Simulation summary

- IrRuY2Ge2 [Pmc21, #26]: DFT (r2SCAN) average interband ε₂ between 800 and 2500 nm 27